First-principles data

[ωB97X-D3(BJ)] homogeneous gas-phase protolytic reaction between ScBrF2 and HF producing ScF3 and HBr: length of the newly formed Sc–F bond in the first product = 1.85 Å, Mayer bond index for the Sc-F bond formed in the first product = 0.88, Hirshfeld atomic charge of scandium in product 1 = 0.99 e, newly formed H–Br bond distance in product 2 = 1.42 Å, Mayer bond order between the newly bonded H and Br atoms in the second product = 0.99